According to r²SCAN, HgCdSeTe (space group P3m1) has an energy of formation of -0.41 eV per atom. At the r²SCAN+rVV10 level, monoclinic Pt10CuNi (space group No. 10) (remark: doubtful: it includes the strain energy of another functional's geometry) shows an energy of formation of -0.01 eV per atom. According to GGA-PBEsol, orthorhombic Ir3AgCu4 (space group No. 25) has an energy of formation of 0.18 eV per atom. At the LDA level, tetragonal Pb6CdTe7 (space group No. 139) (remark: doubtful: it includes the strain energy of another functional's geometry) shows an energy of formation of -0.34 eV per atom. According to PET-OMAD-S (machine-learned potential), tetragonal SnTe3 (space group No. 129) has an energy of formation of -0.12 eV per atom. According to TM, ScPt5In2 (space group I4/mmm) (remark: doubtful: it includes the strain energy of another functional's geometry) has an energy of formation of -0.71 eV per atom. At the GGA-PBEsol level, IrO3 (space group R-3c) shows an energy of formation of -0.63 eV per atom. At the r²SCAN level, monoclinic Y2NiCu (space group No. 11) shows an energy of formation of -0.34 eV per atom. According to GGA-PBEsol, Ni4Mn3Fe (space group I4/mmm) has an energy of formation of 0.06 eV per atom. According to r²SCAN, orthorhombic Hf6Co4Si3Ge3 (space group No. 38) has an energy of formation of -0.72 eV per atom. At the r²SCAN level, orthorhombic Mg2Cd2ZnTe5 (space group No. 44) shows an energy of formation of -0.75 eV per atom. According to HSE06+D3(BJ), IrSnS4 (space group P2/m) has an energy of formation of -0.57 eV per atom. At the BLYP level, trigonal HfZr2Ge2 (space group No. 156) (remark: doubtful: it includes the strain energy of another functional's geometry) shows an energy of formation of -0.20 eV per atom. At the r²SCAN level, Pt5Co2SiGe3 (space group P3m1) (remark: doubtful: it includes the strain energy of another functional's geometry) shows an energy of formation of -0.18 eV per atom. According to GGA-PBEsol, trigonal Mg5ZnSe5Te (space group No. 143) has an energy of formation of -1.04 eV per atom. According to r²SCAN, hexagonal ZrNi2Zn3 (space group No. 191) has an energy of formation of -0.36 eV per atom. At the HSE level, cubic Na2LiCoH6 (space group No. 225) shows an energy of formation of -0.33 eV per atom. According to PBEsol+D3(BJ), tetragonal Ag6ZnGa (space group No. 123) has an energy of formation of -0.04 eV per atom. According to mBEEF, orthorhombic Mg2HgZnSeTe3 (space group No. 38) (remark: doubtful: it includes the strain energy of another functional's geometry) has an energy of formation of -0.77 eV per atom. According to LAK, orthorhombic IrPdSi2 (space group No. 26) has an energy of formation of -0.55 eV per atom. According to LDA, stannite CZGeSe (space group No. 121) (remark: doubtful: it includes the strain energy of another functional's geometry) has an energy of formation of -0.33 eV per atom. According to r²SCAN, monoclinic CrAu5 (space group No. 12) has an energy of formation of -0.05 eV per atom. According to SCAN+rVV10, orthorhombic Y2Pt10Al3Ga (space group No. 38) (remark: doubtful: it includes the strain energy of another functional's geometry) has an energy of formation of -1.18 eV per atom. At the revTPSS level, Na2SeO4 (space group Cmcm) (remark: doubtful: it includes the strain energy of another functional's geometry) shows an energy of formation of -1.33 eV per atom. As measured, Na2SeO4 (orthorhombic, Fddd) has a formation enthalpy of -1080 kJ/mol (298 K). According to r²SCAN, orthorhombic Fr9SbP2 (space group No. 71) has an energy of formation of -0.25 eV per atom. At the MACE-MPA-0 (machine-learned potential) level, tetragonal Mn3Ir4 (space group No. 139) shows an energy of formation of -0.10 eV per atom. At the LDA level, hexagonal magnesium carbodiimide (space group No. 194) (remark: doubtful: it includes the strain energy of another functional's geometry) shows an energy of formation of -0.93 eV per atom. In the lab, MgCN2 (R-3m) shows a formation enthalpy of -60.3 kcal/mol (298 K). At the PET-OMat-S+D3(BJ) (machine-learned potential) level, trigonal Ca2BiI (space group No. 156) shows an energy of formation of -1.21 eV per atom. According to PET-OMAD-S (machine-learned potential), monoclinic CdHg3Sn2Si2P8 (space group No. 5) has an energy of formation of -0.03 eV per atom. According to SevenNet-l3i5 (machine-learned potential), tetragonal VTaMoMn (space group No. 131) has an energy of formation of -0.11 eV per atom. According to MS1, cubic HfFeIr6 (space group No. 225) (remark: not the ground state; doubtful: it includes the strain energy of another functional's geometry) has an energy of formation of -0.35 eV per atom. According to LDA, cubic Y3GeC (space group No. 221) (remark: doubtful: it includes the strain energy of another functional's geometry) has an energy of formation of -0.64 eV per atom.